According to r2SCAN+rVV10, PtNiAl₂ in Fm3̄m has a density of states within about 0.2 eV of the Fermi level of 0.372 states/eV per atom and a mean Fermi velocity of 8.248 10⁵ m/s. At the DFT-r2SCAN level, LaInAl₂N₄ in I4̄ shows a formation energy of -1.12 eV/atom.